DFT results

L12-ordered CoNi₃ (under biaxial strain of +0.8% in the (001) plane) was studied in MEAM (force field), where its wavenumber of the lowest-lying optical phonon at the Brillouin zone centre (negative if imaginary) equals 215.2 1/cm.
trigonal Cd₂KRbP₂ (P3̄m1) was studied in PET-OMAD-S (machine-learned potential) (remark: without LO-TO splitting), where its top zone-centre optical mode equals 270 1/cm.
triclinic ZnCuAgSiTe₃Se (P1) was studied in LDA, where its volume per atom equals 26 A^3/atom.
In2Ga4PAs5 (Pmm2) was studied in B3LYP (remark: without LO-TO splitting), where its top zone-centre optical mode equals 340 1/cm.
Within r²SCAN+D3(BJ), trigonal Pt₅S₃Se₅Te₂ (P3m1) (under 2 GPa pressure) is found to have a volume per atom of 20 A^3/atom.
tetragonal ordered Zr₀.₅Ti₀.₅Al (P4/mmm) was studied in HSE, where its density of states within about 0.4 eV of the Fermi energy equals 0.593 states/eV per atom.
Within r²SCAN, Mg2CdZn2O5 (R-3m) (+1.5% uniaxial strain along [1-100], other dimensions held) is found to have an E(ε) − E(0) of 1.883 meV per atom and a uniaxial stress σ (positive in tension) of 4.138 GPa.
rhombohedral Bi₂Ag₃K₃ (R3̄m) was studied in GGA-PBEsol (remark: doubtful), where its hole conductivity effective mass (directional harmonic mean) equals 0.472 m0.
TiVSi2 (Immm) was studied in MACE-MPA-0 (machine-learned potential), where its wavenumber of the lowest-lying optical phonon at the Brillouin zone centre (negative if imaginary) equals 107.3 1/cm.
Cs2KAt3 (P-3m1) was studied in r²SCAN+SOC, where its ΔEf equals -1.5 eV/atom.
tetragonal In₂AuSc₃ (P4/mmm) was studied in HSE (remark: doubtful: it relaxed to a cell whose proportions differ from the given one's by over 8%), where its density of states within about 0.2 eV of the Fermi energy equals 0.388 states/eV per atom, its GH equals 36.93 GPa, its VRH Young's modulus equals 96.12 GPa, its stiffness matrix element C11 equals 112.7 GPa, its stiffness matrix element C12 equals 68.07 GPa and its stiffness matrix element C13 equals 67.02 GPa.
Within GGA-PBEsol, monoclinic PbSnAg₂Br₆ (Cm) (under biaxial strain of +1% in the (001) plane) is found to have an average electronic part of the relative permittivity of 4.690 and a static refractive index n(0) averaged over directions of 2.166.
Hf3TiIn (Imm2) was studied in r²SCAN, where its wavenumber of the lowest-lying optical phonon at the Brillouin zone centre (negative if imaginary) equals 53.25 1/cm.
Within GGA-PBEsol, tetragonal BiCa₄Te₂Br (I4/mmm) (remark: without LO-TO splitting) is found to have a top zone-centre optical mode of 183 1/cm.
Within PET-MAD-S 1.6 (machine-learned potential), orthorhombic WV₂Ge₂Si₄ (C222) is found to have a ΔEf of -0.2 eV/atom.
Within GGA-PBEsol, ZnAl2SeTe3 (P1) (-0.75% uniaxial strain along [001]) (remark: without LO-TO splitting) is found to have a top zone-centre optical mode of 344 1/cm.
wurtzite CdSe (under uniaxial strain of +1.5% in the [112̄0] direction, other dimensions fixed) was studied in TPSSh, where its calculated direct gap Eg,dir equals 1.356 eV. Experimentally, unstrained CdSe (P63mc) has a band gap of 1.8 eV (0 K).
Within GGA-PBEsol, cubic Pt₄ScY₃Sb₄ (P4̄3m) is found to have a K0 of 114 GPa.
Within PET-OMAD-S (machine-learned potential), rhombohedral MgSr₄Te₅ (R3̄m) is found to have a GH of 20.72 GPa, a VRH Young's modulus of 52.31 GPa, a stiffness matrix element C11 of 60.76 GPa, a stiffness matrix element C12 of 22.63 GPa, a stiffness matrix element C13 of 26.08 GPa and a stiffness matrix element C33 of 58.76 GPa.
trigonal SnGaSb (P3̄m1) (-3% strain applied along the [11̄00] axis) was studied in r²SCAN (remark: without LO-TO splitting), where its top zone-centre optical mode equals 245 1/cm.
Pb3Zn3Te5Se (Cm) was studied in optB88-vdW, where its calculated bandgap energy equals 0.4 eV.
Within r²SCAN, rhombohedral Li₂KP (R3̄m) is found to have a ΔEf of -0.7 eV/atom.
Cu2CdSnS2Se2 (Fmm2) (on the lattice of Cu2CdGeS2Se2) was studied in LDA (remark: doubtful: the gap is so narrow that the bands may be crossed or inverted), where its calculated bandgap energy equals 0.1 eV.
rhombohedral ordered AlP₀.₂Sb₀.₈ (R3m) was studied in HSE, where its electron band mass equals 0.18 m0.